Simulation summary

When an Au substitutional on P (Au$_{\mathrm{P}}$) (site 4 of 5) in BeP$_{2}$ (C2/c, monoclinic) (1 of 32 replaced) is calculated with HSE06 hybrid DFT, the unit-cell parameter a is 10.06 Å, the lattice parameter b is 10.07 Å, the unit-cell edge length c is 7.894 Å, the doped-site bond distance d$_{avg}$, averaged over the 4 nearest neighbours is 2.341 Å and the change in cell volume per atom is 0.789 %. When Hf substituting for Ir in fcc Ir (Fm-3m) (1 in 27) is calculated with DFT-LDA, the DOS within ~0.4 eV of E$_{F}$ is 0.914 states/eV per atom. When a neutral S interstitial (S$_{\mathrm{i}}$) in Cd$_{3}$Zn$_{3}$SSe$_{5}$ (P1, triclinic) (24-atom host supercell, chemical potentials taken from the elemental phases) is calculated with vdW-DF3-opt1 (remark: doubtful: it includes the strain energy of another functional's geometry), the E$_{form}$ is 1.1 eV. When K$_{2}$NaGaH$_{6}$ (Fm$\bar{3}$m, cubic) is calculated with HSE06 hybrid DFT, the calculated bandgap energy is 2.0 eV. We ran HLE16 on a Re substitutional on Ga (Re$_{\mathrm{Ga}}$) in InGaZnO$_{4}$ (R3m, rhombohedral) (1 of 4 replaced) (remark: doubtful: differences from other cells or methods may come from unequal k-meshes, smearings or other settings) and found that its largest atomic spin magnetic moment is 3.129 μ_B. When PtPdSi (Pm) is calculated with r2SCAN+SOC, the DOS within ~0.4 eV of E$_{F}$ is 0.208 states/eV per atom. When IrCo$_{2}$AgAl$_{4}$ (R$\bar{3}$m, rhombohedral) is calculated with DFT (PBEsol), the incompressibility is 177 GPa. We ran OFR2 on HfTiPt$_{9}$In (I4/mmm, tetragonal) (remark: doubtful: it includes the strain energy of another functional's geometry) and found that its formation energy is -0.8 eV atom⁻¹. We ran OFR2 on Cr$_{2}$Co$_{3}$Ni$_{3}$S$_{8}$ (F222, orthorhombic) (remark: doubtful: it includes the strain energy of another functional's geometry) and found that its alloy formation enthalpy from the P$\bar{4}$3m parent compounds CrNi$_{3}$S$_{4}$ and CrCo$_{3}$S$_{4}$ is 0.834 meV atom⁻¹. When a (010)-oriented surface of PbBiO$_{2}$F (P2$_{1}$/m, monoclinic) (d$_{slab}$ = 7.7 Å) is calculated with DFT-LDA (remark: doubtful: it includes the strain energy of another functional's geometry), the E$_{surf}$ is 0.5 J/m^2. We ran PET-MAD-S 1.6 (machine-learned potential) on the neutral In vacancy (V$_{\mathrm{In}}$) in Ti$_{3}$InS$_{6}$ (R$\bar{3}$, rhombohedral) (40-atom host supercell, chemical potentials taken from the elemental phases) and found that its E$_{form}$ is 0.5 eV. When Co$_{2}$PtNi$_{2}$ (R$\bar{3}$m, rhombohedral) is calculated with DFT (PBEsol), the formation energy is 0.1 eV atom⁻¹. When a (10$\bar{1}$0)-oriented surface of Ti$_{3}$Pd$_{4}$In$_{2}$ (P$\bar{3}$m1, trigonal) (d$_{slab}$ = 15.4 Å) is calculated with DFT (PBEsol), the E$_{surf}$ is 1.7 J/m^2. When the neutral Al vacancy (V$_{\mathrm{Al}}$) (site 1 of 5) in ordered AlAs$_{0.4}$Sb$_{0.6}$ (R3m, rhombohedral) (40-atom simulation cell) is calculated with r2SCAN meta-GGA (remark: doubtful: the moment doesn't fit the electron count, so bands are partly filled on this k-mesh), the total spin magnetic moment of the cell is 1.219 μ_B and the largest atomic spin magnetic moment is 0.297 μ_B. When Ti$_{5}$MoZn$_{4}$ (P4/mmm, tetragonal) is calculated with HISS, the DOS within ~0.2 eV of E$_{F}$ is 0.473 states/eV per atom. When the (110) surface of RhCu4Zn5 (P4/mmm) (6.3 Å film) is calculated with rev-vdW-DF2 (remark: doubtful: it includes the strain energy of another functional's geometry), the E$_{surf}$ is 1.4 J/m^2.